| crystal | symmetry | system | method | remark | result |
|---|---|---|---|---|---|
| B-Nb2O5 | - | gold substituting for niobium | HSE | - | Au–O nearest-neighbour bond length for charge +4 1.90 Å; off-center displacement of Au (charge state +4) 0.39 Å; Au–O nearest-neighbour bond length for charge +3 1.94 Å; off-center displacement of Au (charge state +3) 0.33 Å; Au–O nearest-neighbour bond length for charge +2 1.96 Å; off-center displacement of Au (charge state +2) 0.27 Å |
| cubic La2O3 | #206 | gold interstitial | HSE | the guest may have taken a host atom's site; this charge state isn't settled | Au–O nearest-neighbour bond length for charge -1 2.49 Å; Au–O nearest-neighbour bond length for charge -2 2.54 Å |
| Dy2 O3 | #206 | gold interstitial | HSE | - | Au–O nearest-neighbour bond length for charge +4 2.03 Å; Au–O nearest-neighbour bond length for charge +3 2.03 Å; Au–O nearest-neighbour bond length for charge +1 1.99 Å; Au–O nearest-neighbour bond length for charge -1 2.40 Å |
| rhombohedral BaTiO3 | R3m | Au on Ba's site | DD-RSH-CAM | - | Au–O nearest-neighbour bond length for charge -1 2.62 Å; off-center displacement of Au (charge state -1) 0.28 Å |
| YAG (Y3Al5O12) | Ia-3d | Au on Y's site | DD-RSH-CAM | - | Au–O nearest-neighbour bond length for charge +2 2.03 Å; off-center displacement of Au (charge state +2) 0.08 Å; Au–O nearest-neighbour bond length for charge +1 2.03 Å; off-center displacement of Au (charge state +1) 0.03 Å; Au–O nearest-neighbour bond length for charge 0 2.07 Å; off-center displacement of Au (charge state 0) 0.01 Å |
| ceria (CeO2) | #225 | gold interstitial | r²SCAN | - | Au–O nearest-neighbour bond length for charge +5 2.06 Å; Au–O nearest-neighbour bond length for charge +4 2.06 Å |
| LiNbO3-type LiTaO3 | - | gold interstitial | DD-RSH-CAM | the guest may have taken a host atom's site | Au–O nearest-neighbour bond length for charge +5 1.96 Å; Au–O nearest-neighbour bond length for charge +4 1.99 Å; Au–O nearest-neighbour bond length for charge +3 2.16 Å; Au–O nearest-neighbour bond length for charge +1 2.18 Å; Au–O nearest-neighbour bond length for charge 0 2.19 Å |